Computed values

HfNCl (space group R-3m), at 600 K | r2SCAN+rVV10 | lattice thermal conductivity (κ$_{l}$) along [100] 8.5 W/mK | lattice thermal conductivity along the b axis 8.5 W/mK | κ$_{lat}$ (c axis) 0.78 W/mK
GaScTeO$_{6}$ (space group P$\bar{3}$1c), at 600 K | r2SCAN | lattice thermal conductivity 5.3 W/mK | lattice thermal conductivity κ$_{pure}$ of isotopically pure material 5.3 W/mK | lattice thermal conductivity including grain-boundary scattering (100 nm grains) 4.0 W/mK | lattice contribution to the thermal diffusivity 1.6 mm²/s | volumetric heat capacity at constant volume 3.39 MJ/(m³ K) | heat-capacity-weighted anharmonic phonon linewidth as a percentage of frequency 2.8